{"formula": "CuGeSbTe", "sg": "P3m1", "xc": "r²SCAN+rVV10", "bulk modulus [GPa]": 59}